DFT results

CoIr3Ru (space group C2/m, No. 12)
functional: SevenNet-0 (machine-learned potential)
lowest zone-centre optic mode frequency (negative when imaginary): 50.93 1/cm

CoB (space group I41/amd), (110) surface, 4.1 Å film
functional: SOGGA
work function Φ: 5.29 eV

NbZr5C5(100) surface (space group C2/m, No. 12), 14.7 Å thick
functional: PBEsol
work function Φ: 3.46 eV

SnPdF6 (space group P-31c, No. 163), Bi at the Pd position (Bi_Pd), Bi doping level: 25%
functional: r²SCAN+SOC
remark: doubtful: the average over energy may be far from the value at the Fermi level itself, and can even change the other way
near-Fermi-level density of states (DOS, window half-width ≈ 0.4 eV): 0.490 states/eV per atom

NaGeP(10-10) surface (space group P63mc, No. 186), 12.5 Å thick
functional: PBEsol
VBM depth below vacuum: 3.86 eV

MgHg4Se3STe (space group C2221)
functional: r2SCAN
average distance from Se to its 4 nearest neighbors: 2.672 angstrom

Ga3Zn2AuY3 (space group P-62m, No. 189)
functional: r2SCAN
E_f: -0.67 eV per atom

HfTlS2F(010) surface (space group P21/m, No. 11), 5.5 Å thick
functional: HSE06
avg. NN distance rNN: 2.280 angstrom
slab thickness between the outermost nuclei: 6.557 angstrom
shortest interatomic contact: 1.901 angstrom

Ca2Sr5 (space group C2/c, No. 15)
functional: SOGGA
computed bandgap: 0.00 eV

β1-Cu3Al (space group Fm-3m), Ti substituting for Al, 1 in 8
functional: r2SCAN
near-Fermi-level density of states (DOS, window half-width ≈ 0.4 eV): 0.368 states/eV per atom

LaP2 (space group Cc), Sr substituting for La (site 3 of 4), 1 in 8
functional: r2SCAN
lattice constant a: 12.62 angstrom
b: 14.04 angstrom
length of lattice vector c: 8.898 angstrom
⟨d⟩ from the doped site to its 10 NNs: 3.161 angstrom
relative variation of the volume per atom: 0.710 %

Ni3RuTi4Si4 (space group Pm, No. 6), Sb at the Si position (Sb_Si) (site 4 of 4), 1 out of 8
functional: SOGGA
near-Fermi-level density of states (DOS, window half-width ≈ 0.4 eV): 0.675 states/eV per atom

TaSnTiS6 (space group Cm, No. 8), neutral native Sn interstitial (Sn_i), 27-atom supercell
functional: rVV10
near-Fermi-level density of states (DOS, window half-width ≈ 0.4 eV): 0.360 states/eV per atom

Nb2Ba3LiO9 (space group P-3m1, No. 164), neutral Li on the Ba site (Li_Ba) (site 1 of 2), 45-atom supercell
functional: HSEsol
near-Fermi-level density of states (DOS, window half-width ≈ 0.4 eV): 0.501 states/eV per atom

Sn2CaBaO6 (space group Pmn21, No. 31)
functional: GW (G0W0 from HSE06)
computed largest energy gap near the Fermi level: 3.980 eV
computed energy gap between occupied and unoccupied states: 3.980 eV

La2Rh4GaSn3 (space group C222), As substituting for Sn (4-fold site), 1 in 9
functional: r2SCAN
near-Fermi-level density of states (DOS, window half-width ≈ 0.4 eV): 0.634 states/eV per atom